half-Heusler TiCoSb; SCAN; computed min. direct gap 2.007 eV
Hf3ZrCN2 in R3m, rhombohedral, +4.5% uniaxial strain along [11-20]; PET-OMAD-S (machine-learned potential); strain energy per atom 23.59 meV per atom; uniaxial stress (tension positive) 12.30 GPa
W6IrRh in Pm-3, cubic; AM05; DOS within ~0.2 eV of E_F 0.987 states/eV per atom
Hf2Pt3Cu3 in Pmmm, orthorhombic, at 3 GPa; r²SCAN; DOS within ~0.2 eV of E_F 0.645 states/eV per atom
KInC2O6 in R-3; HSE06+BSE; exciton binding energy (lowest direct state) 2.264 eV; E_opt (first bright exciton) 4.927 eV; onset of the high-absorption region (α ≥ 10/μm) 4.782 eV; reflectivity at 589 nm 7.089 %; index of refraction n for 589 nm light 1.726
TiCoNiAl in P4_222, tetragonal; optB86b-vdW (remark: doubtful: it includes the strain energy of another functional's geometry); energy relative to the F-43m ordering 78.48 meV per atom
Pb5SSeTe3 in R3m; SCAN (remark: doubtful: it includes the strain energy of another functional's geometry); E_form -0.28 eV per atom
C6H5ClN2 in P-1; EV93; computed min. direct gap 2.262 eV